Relaxed structures from a DFT study of F2 adsorbed on bare bixbyite In2O3(111)

They can include metastable forms and reference structures, such as a clean host or a free molecule. Learned potentials proposed many of the starting structures, and made any amorphous part.

A slab (2 F, 48 In and 72 O atoms), relaxed in r2SCAN+rVV10 with the first 40 atoms held:
122
Lattice="14.3236 0 0 -7.1618 12.4046 0 0 0 25" pbc="T T F"
O -0.072 6.263 5
O 1.769 9.211 5
O -1.705 9.331 5
O 3.417 6.011 5.369
O -3.668 6.436 5.37
O 0.243 12.359 5.369
O 10.505 0.03 5.508
O 8.788 2.981 5.468
O 1.933 3.287 5.507
O 5.347 3.3 5.468
O 7.343 6.12 5.468
O 9.039 9.083 5.508
In -0.003 8.268 5.784
In 6.966 1.944 5.857
In 9.152 5.06 5.857
In 5.36 5.396 5.857
In -1.804 5.543 5.966
In 3.259 8.071 5.965
In -1.462 11.191 5.966
In 10.611 2.016 6.104
In 3.6 2.203 6.105
In 1.517 5.307 6.093
In 7.268 8.181 6.105
In -3.327 8.433 6.094
In 1.802 11.065 6.093
In 0.326 2.225 6.333
In -5.4 11.005 6.333
In 5.066 11.575 6.333
O 1.904 0.682 6.372
O 12.775 1.308 6.37
O 6.798 10.41 6.373
O 5.116 0.781 6.595
O 11.085 4.04 6.595
O 5.277 7.579 6.595
O -0.346 4.232 6.854
O 3.665 9.989 6.854
O -3.326 10.585 6.854
O 1.596 7.308 7.069
O -1.633 7.364 7.07
O 0.03 10.133 7.069
O 5.433 5.034 7.941
O 7.227 2.192 7.951
O 8.811 5.158 7.96
O 10.529 1.827 8.241
O 3.466 2.38 8.227
O 7.465 8.191 8.236
O 1.927 4.859 8.36
O -3.921 8.304 8.368
O 1.99 11.65 8.367
O 0.307 1.986 8.469
O -5.6 11.132 8.491
O 5.323 11.655 8.494
In 5.357 1.287 8.747
In 5.579 7.117 8.741
In 2.045 0.825 8.823
In 12.581 1.356 8.838
In 10.536 4.034 8.797
In 7.152 4.117 8.941
In 6.895 10.185 8.931
In -0.004 4.128 8.972
In -3.548 10.343 8.956
In 3.587 10.342 8.966
In 1.722 6.904 9.109
In -2.058 7.444 9.134
In 0.317 10.466 9.112
In 8.734 1.155 9.191
In 3.783 4.271 9.176
In 8.946 6.983 9.188
O -0.312 6.258 9.458
O 1.886 8.995 9.472
O -1.544 9.554 9.464
O -1.938 3.404 9.59
O 5.179 9.028 9.607
O -3.245 12.392 9.567
O 6.851 0.08 9.715
O 3.786 6.451 9.699
O 10.79 5.939 9.815
O 5.507 3.102 9.975
O 8.863 3.229 9.988
O 7.026 6.012 9.958
O 1.628 0.876 10.877
O 12.759 0.941 10.884
O 0.328 4.027 11.103
O -3.74 10.123 11.053
O 7.214 10.275 11.054
O 3.482 10.699 11.095
O 9.073 0.711 11.35
O 3.213 4.205 11.323
O 8.877 7.513 11.285
O -1.845 7.614 11.458
In -0.354 6.035 11.6
O 1.535 6.952 11.574
In 2.083 9.086 11.6
In -1.718 9.679 11.63
O 0.389 10.281 11.585
In 7.09 0.11 11.844
In 3.666 6.223 11.82
In 5.3 9.644 11.825
In -3.782 12.271 11.831
In -1.526 2.993 11.876
In 11.084 0.214 11.98
In 1.783 2.711 11.979
In 7.344 6.136 12.036
In -3.631 6.327 12.008
In 9.005 2.897 12.086
In 5.163 3.18 12.072
In -5.369 9.446 12.144
In -7.118 12.362 12.187
O -1.982 5.035 12.427
O 3.825 8.221 12.387
O -1.839 11.62 12.436
O 7.006 2.179 12.464
O 9.021 4.986 12.503
O 5.489 5.251 12.47
O 3.658 1.841 12.586
O 10.928 2.254 12.599
O 0.065 1.982 12.949
O 5.41 11.451 12.941
O 6.426 7.955 12.981
O -5.371 11.373 12.961
F -3.924 8.119 13.266
F 7.53 8.588 13.736

A slab (2 F, 48 In and 72 O atoms), relaxed in r2SCAN+rVV10 with the first 40 atoms held:
122
Lattice="14.3236 0 0 -7.1618 12.4046 0 0 0 25" pbc="T T F"
O -0.072 6.263 5
O 1.769 9.211 5
O -1.705 9.331 5
O 3.417 6.011 5.369
O -3.668 6.436 5.37
O 0.243 12.359 5.369
O 10.505 0.03 5.508
O 8.788 2.981 5.468
O 1.933 3.287 5.507
O 5.347 3.3 5.468
O 7.343 6.12 5.468
O 9.039 9.083 5.508
In -0.003 8.268 5.784
In 6.966 1.944 5.857
In 9.152 5.06 5.857
In 5.36 5.396 5.857
In -1.804 5.543 5.966
In 3.259 8.071 5.965
In -1.462 11.191 5.966
In 10.611 2.016 6.104
In 3.6 2.203 6.105
In 1.517 5.307 6.093
In 7.268 8.181 6.105
In -3.327 8.433 6.094
In 1.802 11.065 6.093
In 0.326 2.225 6.333
In -5.4 11.005 6.333
In 5.066 11.575 6.333
O 1.904 0.682 6.372
O 12.775 1.308 6.37
O 6.798 10.41 6.373
O 5.116 0.781 6.595
O 11.085 4.04 6.595
O 5.277 7.579 6.595
O -0.346 4.232 6.854
O 3.665 9.989 6.854
O -3.326 10.585 6.854
O 1.596 7.308 7.069
O -1.633 7.364 7.07
O 0.03 10.133 7.069
O 7.187 2.235 7.937
O 8.804 5.193 7.938
O 5.442 5.053 7.952
O 10.527 1.821 8.228
O 3.469 2.38 8.231
O 7.483 8.213 8.234
O 1.99 11.638 8.345
O 1.921 4.861 8.378
O -3.916 8.296 8.357
O 0.27 1.959 8.486
O -5.6 11.136 8.474
O 5.285 11.676 8.481
In 5.594 7.116 8.737
In 2.047 0.828 8.802
In 5.352 1.273 8.779
In 10.534 3.995 8.751
In 6.857 10.217 8.811
In 12.55 1.321 8.934
In -0.012 4.114 8.986
In 7.15 4.168 8.96
In -3.571 10.33 8.969
In 3.577 10.362 8.988
In 8.667 1.174 9.067
In 1.739 6.916 9.123
In -2.044 7.441 9.115
In 0.308 10.463 9.126
In 3.785 4.273 9.189
In 8.976 6.983 9.181
O -0.311 6.265 9.48
O 1.936 9.007 9.499
O -1.573 9.518 9.46
O 12.377 3.345 9.645
O 5.176 9.026 9.56
O -3.269 12.372 9.574
O 6.819 0.048 9.712
O 10.87 5.88 9.705
O 3.803 6.449 9.713
O 8.855 3.328 9.941
O 5.508 3.123 9.978
O 7.09 6.097 9.979
O 1.649 0.934 10.85
O 7.096 10.543 10.892
O 12.605 0.822 11.04
O 9.022 0.861 11.07
O 0.327 4.021 11.108
O -3.817 10.089 11.089
O 3.615 10.694 11.194
O 3.232 4.211 11.345
O 9.219 7.501 11.323
O 0.376 10.221 11.47
In -0.33 6.032 11.617
O 1.544 6.959 11.576
O -1.897 7.585 11.579
In -1.74 9.673 11.599
In 2.109 9.112 11.651
In 5.374 9.453 11.746
In 10.732 6.081 11.836
In 3.693 6.217 11.839
In -3.765 12.247 11.836
In -1.574 2.934 11.906
In 7.242 0.026 11.952
In 10.733 0.239 12.047
In 1.803 2.738 11.984
In 8.914 2.929 12.03
In 8.649 9.484 11.969
In 0.077 0.036 12.065
In 5.192 3.177 12.084
In 7.36 6.305 12.079
O -1.943 4.974 12.446
O 3.82 8.199 12.438
O -1.809 11.595 12.411
O 6.995 2.143 12.472
O 8.983 5.004 12.486
O 5.533 5.271 12.46
O 3.661 1.832 12.579
O 10.828 2.29 12.611
O 6.948 8.293 12.559
O 0.058 1.985 12.934
O -5.43 11.36 12.896
O 5.86 11.08 13.243
F 1.818 11.987 13.268
F 4.692 11.755 13.837

A slab (2 F, 48 In and 72 O atoms), relaxed in r2SCAN+rVV10 with the first 40 atoms held:
122
Lattice="14.3236 0 0 -7.1618 12.4046 0 0 0 25" pbc="T T F"
O -0.072 6.263 5
O 1.769 9.211 5
O -1.705 9.331 5
O 3.417 6.011 5.369
O -3.668 6.436 5.37
O 0.243 12.359 5.369
O 10.505 0.03 5.508
O 8.788 2.981 5.468
O 1.933 3.287 5.507
O 5.347 3.3 5.468
O 7.343 6.12 5.468
O 9.039 9.083 5.508
In -0.003 8.268 5.784
In 6.966 1.944 5.857
In 9.152 5.06 5.857
In 5.36 5.396 5.857
In -1.804 5.543 5.966
In 3.259 8.071 5.965
In -1.462 11.191 5.966
In 10.611 2.016 6.104
In 3.6 2.203 6.105
In 1.517 5.307 6.093
In 7.268 8.181 6.105
In -3.327 8.433 6.094
In 1.802 11.065 6.093
In 0.326 2.225 6.333
In -5.4 11.005 6.333
In 5.066 11.575 6.333
O 1.904 0.682 6.372
O 12.775 1.308 6.37
O 6.798 10.41 6.373
O 5.116 0.781 6.595
O 11.085 4.04 6.595
O 5.277 7.579 6.595
O -0.346 4.232 6.854
O 3.665 9.989 6.854
O -3.326 10.585 6.854
O 1.596 7.308 7.069
O -1.633 7.364 7.07
O 0.03 10.133 7.069
O 7.218 2.196 7.957
O 5.451 5.053 7.958
O 8.806 5.149 7.955
O 10.517 1.813 8.232
O 3.469 2.384 8.238
O 7.491 8.202 8.235
O 1.933 4.868 8.367
O -3.915 8.296 8.372
O 1.977 11.643 8.37
O 0.31 1.986 8.468
O -5.598 11.139 8.469
O 5.283 11.677 8.466
In 2.043 0.826 8.838
In 5.347 1.293 8.755
In 12.58 1.36 8.822
In 10.529 3.984 8.753
In 5.601 7.124 8.756
In 6.852 10.218 8.829
In 0.004 4.133 8.976
In 7.159 4.133 8.968
In -3.585 10.335 8.973
In 3.578 10.336 8.974
In 1.738 6.909 9.118
In -2.048 7.441 9.12
In 0.305 10.456 9.12
In 8.715 1.143 9.192
In 3.789 4.282 9.2
In 8.972 6.97 9.183
O -0.312 6.28 9.48
O 1.876 8.995 9.479
O -1.575 9.536 9.484
O -1.932 3.401 9.575
O 5.186 9.033 9.583
O -3.253 12.372 9.575
O 6.825 0.067 9.713
O 10.85 5.878 9.707
O 3.802 6.458 9.715
O 5.515 3.122 9.982
O 8.866 3.216 9.986
O 7.103 6.068 9.984
O 1.624 0.891 10.89
O 12.71 0.954 10.866
O 7.142 10.539 10.884
O 0.352 4.036 11.093
O -3.853 10.091 11.104
O 3.491 10.681 11.094
O 9.039 0.684 11.349
O 9.207 7.471 11.341
O 3.23 4.239 11.361
In -0.324 6.038 11.615
O 1.542 6.966 11.577
O -1.911 7.582 11.571
In 2.09 9.099 11.616
In -1.765 9.661 11.619
O 0.358 10.263 11.572
In 7.049 0.087 11.844
In -1.527 2.964 11.842
In 10.723 6.054 11.839
In 3.704 6.254 11.848
In -3.821 12.252 11.841
In 5.355 9.606 11.856
In 11.054 0.195 11.98
In 1.805 2.72 12.012
In 8.619 9.442 11.956
In 14.302 0.016 12.149
In 8.96 2.869 12.088
In 5.182 3.221 12.085
In 7.356 6.311 12.087
O -1.934 4.979 12.435
O 3.815 8.239 12.44
O -1.882 11.581 12.437
O 3.695 1.835 12.498
O 6.982 2.149 12.473
O 8.976 4.964 12.476
O 5.535 5.293 12.477
O 10.901 2.257 12.569
O 6.917 8.305 12.57
O 0.046 2.009 12.926
O -5.472 11.323 12.919
O 5.39 11.46 12.939
F 2.07 0.293 14.36
F 2.36 1.493 15.297

A slab (2 F, 48 In and 72 O atoms), relaxed in r2SCAN+rVV10 with the first 40 atoms held:
122
Lattice="14.3236 0 0 -7.1618 12.4046 0 0 0 25" pbc="T T F"
O -0.072 6.263 5
O 1.769 9.211 5
O -1.705 9.331 5
O 3.417 6.011 5.369
O -3.668 6.436 5.37
O 0.243 12.359 5.369
O 10.505 0.03 5.508
O 8.788 2.981 5.468
O 1.933 3.287 5.507
O 5.347 3.3 5.468
O 7.343 6.12 5.468
O 9.039 9.083 5.508
In -0.003 8.268 5.784
In 6.966 1.944 5.857
In 9.152 5.06 5.857
In 5.36 5.396 5.857
In -1.804 5.543 5.966
In 3.259 8.071 5.965
In -1.462 11.191 5.966
In 10.611 2.016 6.104
In 3.6 2.203 6.105
In 1.517 5.307 6.093
In 7.268 8.181 6.105
In -3.327 8.433 6.094
In 1.802 11.065 6.093
In 0.326 2.225 6.333
In -5.4 11.005 6.333
In 5.066 11.575 6.333
O 1.904 0.682 6.372
O 12.775 1.308 6.37
O 6.798 10.41 6.373
O 5.116 0.781 6.595
O 11.085 4.04 6.595
O 5.277 7.579 6.595
O -0.346 4.232 6.854
O 3.665 9.989 6.854
O -3.326 10.585 6.854
O 1.596 7.308 7.069
O -1.633 7.364 7.07
O 0.03 10.133 7.069
O 7.218 2.198 7.957
O 5.453 5.051 7.958
O 8.806 5.15 7.957
O 10.518 1.812 8.233
O 3.47 2.383 8.236
O 7.49 8.203 8.236
O 1.931 4.867 8.367
O -3.915 8.296 8.371
O 1.977 11.643 8.368
O 0.31 1.987 8.469
O -5.596 11.139 8.469
O 5.282 11.678 8.468
In 2.042 0.825 8.834
In 5.35 1.292 8.752
In 12.582 1.359 8.832
In 10.528 3.984 8.754
In 5.602 7.125 8.756
In 6.852 10.22 8.836
In -0.002 4.136 8.973
In 7.159 4.133 8.972
In -3.584 10.335 8.973
In 3.578 10.336 8.974
In 1.738 6.908 9.118
In -2.05 7.442 9.119
In 0.306 10.455 9.119
In 8.717 1.143 9.191
In 3.791 4.281 9.193
In 8.971 6.972 9.187
O -0.313 6.282 9.479
O 1.875 8.993 9.479
O -1.574 9.536 9.482
O -1.934 3.401 9.576
O 5.183 9.031 9.581
O -3.249 12.376 9.576
O 6.828 0.066 9.712
O 10.848 5.879 9.709
O 3.802 6.455 9.713
O 5.512 3.115 9.987
O 8.864 3.216 9.986
O 7.101 6.068 9.986
O 1.632 0.889 10.89
O 12.722 0.958 10.879
O 7.136 10.546 10.889
O 0.346 4.04 11.089
O -3.849 10.097 11.099
O 3.487 10.682 11.092
O 9.042 0.687 11.349
O 9.207 7.477 11.344
O 3.235 4.227 11.352
In -0.328 6.043 11.615
O 1.544 6.96 11.575
O -1.912 7.585 11.572
In 2.091 9.097 11.615
In -1.766 9.664 11.618
O 0.358 10.26 11.573
In 7.058 0.084 11.842
In 10.721 6.057 11.841
In 3.706 6.251 11.844
In -3.811 12.257 11.831
In -1.524 2.963 11.85
In 5.353 9.607 11.856
In 11.057 0.196 11.981
In 1.799 2.727 11.983
In 8.616 9.453 11.961
In 8.958 2.87 12.089
In 5.17 3.21 12.09
In 7.352 6.313 12.089
In 14.308 0.008 12.194
O -1.935 4.981 12.436
O 3.815 8.236 12.436
O -1.878 11.588 12.435
O 6.976 2.146 12.474
O 8.972 4.965 12.475
O 5.53 5.286 12.477
O 3.668 1.835 12.57
O 10.9 2.259 12.569
O 6.914 8.305 12.566
O 0.064 2.015 12.934
O -5.436 11.323 12.923
O 5.381 11.457 12.939
F -6.282 11.938 14.697
F 0.175 0.041 15.953

A slab (2 F, 48 In and 72 O atoms), relaxed in r2SCAN+rVV10 with the first 40 atoms held:
122
Lattice="14.3236 0 0 -7.1618 12.4046 0 0 0 25" pbc="T T F"
O -0.072 6.263 5
O 1.769 9.211 5
O -1.705 9.331 5
O 3.417 6.011 5.369
O -3.668 6.436 5.37
O 0.243 12.359 5.369
O 10.505 0.03 5.508
O 8.788 2.981 5.468
O 1.933 3.287 5.507
O 5.347 3.3 5.468
O 7.343 6.12 5.468
O 9.039 9.083 5.508
In -0.003 8.268 5.784
In 6.966 1.944 5.857
In 9.152 5.06 5.857
In 5.36 5.396 5.857
In -1.804 5.543 5.966
In 3.259 8.071 5.965
In -1.462 11.191 5.966
In 10.611 2.016 6.104
In 3.6 2.203 6.105
In 1.517 5.307 6.093
In 7.268 8.181 6.105
In -3.327 8.433 6.094
In 1.802 11.065 6.093
In 0.326 2.225 6.333
In -5.4 11.005 6.333
In 5.066 11.575 6.333
O 1.904 0.682 6.372
O 12.775 1.308 6.37
O 6.798 10.41 6.373
O 5.116 0.781 6.595
O 11.085 4.04 6.595
O 5.277 7.579 6.595
O -0.346 4.232 6.854
O 3.665 9.989 6.854
O -3.326 10.585 6.854
O 1.596 7.308 7.069
O -1.633 7.364 7.07
O 0.03 10.133 7.069
O 8.792 5.148 7.947
O 7.22 2.153 7.977
O 5.459 5.047 7.959
O 10.525 1.805 8.228
O 3.491 2.393 8.229
O 7.489 8.207 8.234
O 1.946 4.866 8.359
O -3.902 8.294 8.357
O 1.945 11.622 8.381
O 0.306 1.989 8.454
O -5.595 11.151 8.46
O 5.282 11.667 8.481
In 10.536 3.984 8.749
In 2.05 0.837 8.781
In 5.371 1.285 8.776
In 12.588 1.35 8.841
In 5.61 7.13 8.757
In 6.874 10.216 8.89
In -3.569 10.339 8.945
In 0.007 4.127 8.967
In 7.169 4.14 8.976
In 3.568 10.332 8.995
In 1.746 6.918 9.123
In -2.04 7.416 9.123
In 0.243 10.435 9.112
In 8.739 1.137 9.188
In 3.799 4.283 9.185
In 8.975 6.982 9.188
O -0.275 6.259 9.461
O -1.926 3.385 9.582
O 1.818 9.018 9.558
O 5.18 9.03 9.6
O -1.6 9.528 9.573
O -3.242 12.403 9.558
O 10.834 5.857 9.69
O 3.803 6.458 9.716
O 6.845 0.02 9.848
O 5.534 3.109 9.989
O 8.87 3.231 9.98
O 7.092 6.071 9.994
O 1.585 0.942 10.82
O 12.734 0.942 10.891
O 7.194 10.477 10.942
O -3.909 10.225 11.014
O 0.365 4.018 11.081
O 3.47 10.662 11.12
O 9.143 0.767 11.293
O 9.214 7.49 11.302
O 3.26 4.211 11.36
O -1.915 7.438 11.409
In -0.299 6.007 11.606
O 1.58 6.939 11.613
In 2.136 9.074 11.695
O 0.071 9.815 11.748
In 10.739 6.072 11.845
In 3.733 6.237 11.85
In -2.1 9.458 11.768
In -3.946 12.28 11.75
In 7.207 0.188 11.936
In -1.501 2.947 11.873
In 5.426 9.573 11.89
In 11.083 0.175 12.007
In 1.812 2.726 11.974
In 9.044 2.912 12.081
In 5.194 3.215 12.079
In 7.386 6.34 12.093
In 8.755 9.438 12.181
In 7.16 12.381 12.165
O -1.915 4.953 12.445
F -1.888 11.626 12.374
O 3.709 1.788 12.51
O 7.027 2.182 12.521
O 9 4.982 12.485
O 5.562 5.278 12.475
O 3.881 8.211 12.463
O 10.944 2.24 12.636
O 6.986 8.303 12.682
O 0.729 10.744 12.744
O 0.1 1.991 12.948
O -5.446 11.406 12.969
O 5.402 11.435 12.958
F -3.513 8.938 13.263

A slab (48 In and 72 O atoms), relaxed in r2SCAN+rVV10 with the first 40 atoms held:
120
Lattice="14.3236 0 0 -7.1618 12.4046 0 0 0 25" pbc="T T F"
O -0.072 6.263 5
O 1.769 9.211 5
O -1.705 9.331 5
O 3.417 6.011 5.369
O -3.668 6.436 5.37
O 0.243 12.359 5.369
O 10.505 0.03 5.508
O 8.788 2.981 5.468
O 1.933 3.287 5.507
O 5.347 3.3 5.468
O 7.343 6.12 5.468
O 9.039 9.083 5.508
In -0.003 8.268 5.784
In 6.966 1.944 5.857
In 9.152 5.06 5.857
In 5.36 5.396 5.857
In -1.804 5.543 5.966
In 3.259 8.071 5.965
In -1.462 11.191 5.966
In 10.611 2.016 6.104
In 3.6 2.203 6.105
In 1.517 5.307 6.093
In 7.268 8.181 6.105
In -3.327 8.433 6.094
In 1.802 11.065 6.093
In 0.326 2.225 6.333
In -5.4 11.005 6.333
In 5.066 11.575 6.333
O 1.904 0.682 6.372
O 12.775 1.308 6.37
O 6.798 10.41 6.373
O 5.116 0.781 6.595
O 11.085 4.04 6.595
O 5.277 7.579 6.595
O -0.346 4.232 6.854
O 3.665 9.989 6.854
O -3.326 10.585 6.854
O 1.596 7.308 7.069
O -1.633 7.364 7.07
O 0.03 10.133 7.069
O 7.223 2.162 7.98
O 5.456 5.047 7.964
O 8.802 5.163 7.953
O 10.527 1.817 8.232
O 3.485 2.373 8.242
O 7.486 8.207 8.24
O 1.94 4.863 8.37
O -3.897 8.3 8.384
O 1.959 11.643 8.377
O 0.305 1.986 8.464
O -5.591 11.134 8.474
O 5.267 11.676 8.477
In 10.541 3.997 8.745
In 2.042 0.826 8.794
In 5.363 1.28 8.771
In 12.582 1.357 8.841
In 5.6 7.126 8.758
In 6.844 10.218 8.83
In 0.003 4.128 8.973
In 7.17 4.142 8.973
In -3.571 10.328 8.959
In 3.561 10.337 8.99
In 1.742 6.91 9.12
In -2.035 7.423 9.124
In 0.281 10.47 9.085
In 8.743 1.161 9.191
In 3.797 4.273 9.188
In 8.972 6.983 9.195
O -0.292 6.271 9.494
O -1.928 3.397 9.587
O 1.803 9.012 9.563
O 5.161 9.03 9.59
O -1.547 9.528 9.56
O -3.243 12.365 9.582
O 10.845 5.879 9.707
O 3.799 6.447 9.729
O 6.827 0.027 9.841
O 5.534 3.105 9.991
O 8.88 3.258 9.987
O 7.101 6.077 9.998
O 1.605 0.911 10.847
O 12.716 0.953 10.895
O 7.126 10.534 10.883
O 0.365 4.015 11.09
O -3.846 10.139 11.115
O 3.453 10.666 11.125
O 9.114 0.785 11.292
O 9.22 7.515 11.344
O 3.265 4.179 11.378
O -1.927 7.516 11.541
In -0.304 6.012 11.631
O 1.584 6.912 11.613
In 2.17 9.023 11.687
In -1.876 9.582 11.694
In 10.741 6.063 11.842
In -3.924 12.244 11.77
In 7.15 0.276 11.934
In -1.502 2.95 11.872
In 3.732 6.215 11.861
In 5.366 9.6 11.867
O 0.284 9.961 11.924
In 11.052 0.19 12.016
In 1.814 2.71 11.983
In 8.598 9.472 12.011
In 9.052 2.938 12.09
In 5.194 3.219 12.084
In 7.368 6.332 12.098
In 7.136 12.402 12.172
O -1.917 4.957 12.448
O 3.744 1.741 12.524
O 7.038 2.263 12.547
O 9.004 5.008 12.503
O 5.555 5.281 12.491
O 3.887 8.191 12.48
O 10.943 2.253 12.642
O 6.921 8.31 12.611
O -5.471 11.351 12.942
O 0.099 1.992 12.957
O 0.548 10.97 12.993
O 5.384 11.447 12.955
